DFT results

When Co5AgCu2 (space group Pm) (-0.8% equibiaxial strain in (100)) is calculated with GGA-PBE, the distance from Ag to its farthest first-shell neighbor is 2.625 Å and the strain perpendicular to the (100) plane is 0.786 %.